Computed values

bare Mo(110), reaction [C6H17N2Si]* + Mo(CO)6 → [C6H17N2Si]Mo(CO)5* + CO at a full inhibitor layer of bis(dimethylamino)dimethylsilane (bound by SiMe2(NMe2)2 → SiC6H17N2* + ½ H2; 2.0 per nm²), 1.54 nm² cell, gas at 10 Pa by transition-state theory on rev-vdW-DF2//r2SCAN+rVV10 (remark: not checked against measurements; an unconfirmed saddle; other bonds change too; with estimated vibrations) → decadic logarithm of the rate coefficient in s⁻¹ for reaction out of the adsorbed state at 250 °C -9.8
clean TiN(100), TiBr4 adsorbed on a full inhibitor layer of butanethiol (bound by BuSH → C4H9S* + ½ H2; 5.6 per nm²), less one molecule per cell,, lateral cell area 1.78 nm², under 10 Pa of gas by transition-state theory on r2SCAN+rVV10 (remark: not checked against measurements; the reference layer relaxed to a lower form; with estimated vibrations) → common logarithm of the fraction of sites occupied by the intact molecule at equilibrium at 400 °C, disregarding reactions -10.2
aminated monoclinic HfO2(001), with 3.8 bridging NH2 and 3.8 bridging OH per nm², reaction Ru(tmm)(CO)3 → Ru(tmm)(CO)2* + CO (Ru(tmm)(CO)3 = tricarbonyl(trimethylenemethane)ruthenium), 1.06 nm² cell by r2SCAN+rVV10 (remark: this method missed its lab check on barriers; a lower path may exist; a lower, reacted state exists; the slab has a lower form) → activation barrier relative to the adsorbed state 1.66 eV
clean W(110) surface, bis(cyclopentadienyl)dimethylhafnium adsorbed on a full inhibitor layer of butanethiol (bound by BuSH → C4H9S* + ½ H2; 6.1 per nm²), lateral cell area: 1.48 nm² by transition-state theory on optB88-vdW//r2SCAN+rVV10 (remark: not checked against measurements; with estimated vibrations) → 150 °C rate constant for desorption as the intact molecule, as log10(k/s⁻¹) 12.0
methylated amorphous SiO2 (a model of SiOCH), with 2.8 Si-CH3 and 1.4 OH per nm², reaction C3H9Si* + HNMe2 → C5H15NSi + H* (HNMe2 = dimethylamine) at a full inhibitor layer of (dimethylamino)trimethylsilane (bound by SiMe3(NMe2) + H* → SiC3H9* + C2H7N; 0.7 per nm²), 1.45 nm² cell by rev-vdW-DF2//r2SCAN+rVV10 (remark: r2SCAN+rVV10 missed its lab check on layers' densities and losses; a higher saddle may lie on the way; one patch of a glass that a learned potential made; the slab may have a lower form) → activation barrier relative to the adsorbed state 0.99 eV, TS energy relative to separated reactants 0.67 eV
clean Co(0001) surface, reaction [C4H7O]* + MoCl5 → Cl* + [C4H7O]MoCl4* at a full inhibitor layer of butanal (bound by butanal → C4H7O* + ½ H2; 6.1 per nm²), lateral cell area: 1.47 nm² by rev-vdW-DF2//r2SCAN+rVV10 (remark: not checked against measurements; a structure isn't fully relaxed; the top may be a constrained point on the way into the layer; the true top may be higher) → TS energy relative to separated reactants 2.83 eV
clean Cu(111) surface, reaction SiMe2Cl2 → SiMe2Cl* + Cl* (SiMe2Cl2 = dichlorodimethylsilane), lateral cell area: 0.88 nm² by optB88-vdW//r2SCAN+rVV10 (remark: r2SCAN+rVV10 missed its lab check on barriers) → activation barrier relative to the adsorbed state 0.95 eV, TS energy relative to separated reactants 0.44 eV
amorphous WO3 with 4.1 OH/nm² (model of the native oxide on W), reaction C6H11O* + H* → C6H12O at a full inhibitor layer of 3-hexyne (bound by hexyne + H* → C6H11*; 2.7 per nm²), lateral cell area: 1.46 nm² by r2SCAN+rVV10 (remark: this method missed its lab check on layers' densities and losses; one patch of a glass that a learned potential made) → activation energy barrier 1.87 eV, reaction energy with products adsorbed 0.57 eV, energy change of reaction, with the gaseous product released from the surface 2.13 eV, ΔE_des (gaseous product) 1.55 eV
bare Ru(0001), reaction [C7H5O2]* + Ru(EtCp)2 → EtCp* + [C7H5O2]Ru(EtCp)* (Ru(EtCp)2 = bis(ethylcyclopentadienyl)ruthenium) at a full inhibitor layer of benzoic acid (bound by PhCOOH → C7H5O2* + ½ H2; 1.9 per nm²), 1.57 nm² cell, gas at 10 Pa by transition-state theory on optB88-vdW//r2SCAN+rVV10 (remark: not checked against measurements; from a constrained structure, not a true saddle; its electronic state is in doubt; with estimated vibrations) → decadic logarithm of the rate coefficient in s⁻¹ for reaction out of the adsorbed state at 250 °C -27.4
amorphous MoO3 with 4.1 OH/nm² (model of the native oxide on Mo), reaction O-[C4H12NSi]* + MoCl5 → O-MoCl4* + [C4H12NSi]Cl at a full inhibitor layer of bis(dimethylamino)dimethylsilane (bound by SiMe2(NMe2)2 + H* → SiC4H12N* + C2H7N; 2.0 per nm²), lateral cell area 1.46 nm², under 10 Pa of gas by transition-state theory on rev-vdW-DF2//r2SCAN+rVV10 (remark: not checked against measurements; a structure isn't fully relaxed; one patch of a glass that a learned potential made; with estimated vibrations) → decadic logarithm of the rate coefficient in s⁻¹ for reaction out of the adsorbed state at 400 °C 6.5
Si(110), with one H on each top Si atom, reaction Si-H* + MoOCl4 → Si-MoOCl3* + HCl, 1.25 nm² cell, gas at 10 Pa by transition-state theory on HSE06-D3(BJ)//r2SCAN+rVV10 (remark: r2SCAN+rVV10 missed its lab check on sticking probabilities; a lower path may exist; a spin crossing wasn't calculated; its electronic state is in doubt) → log10 of the reactive sticking probability at 250 °C -5.6
wurtzite CoO(0001) with 5.7 bridging OH per nm² (a model of cobalt's native oxide), carrying the product of O-H* + Mo(NtBu)2(NMe2)2 → O-Mo(NtBu)2(NMe2)* + HNMe2, reaction Mo(NtBu)2(NMe2)* + H2 → MoH(NtBu)2* + HNMe2, 1.40 nm² cell, gas at 10 Pa by transition-state theory on rev-vdW-DF2//r2SCAN+rVV10 (remark: not checked against measurements; the reference surface relaxed to a lower form; this method nearly closes the oxide's gap; with estimated vibrations) → log10 of the net turnover frequency in s⁻¹ at 150 °C, neglecting competing reactions -12.2, log10 of the net turnover frequency in s⁻¹ at 250 °C, neglecting competing reactions -9.3, log10 of the net turnover frequency in s⁻¹ at 350 °C, neglecting competing reactions -7.4, log10 of the net turnover frequency in s⁻¹ at 450 °C, neglecting competing reactions -6.0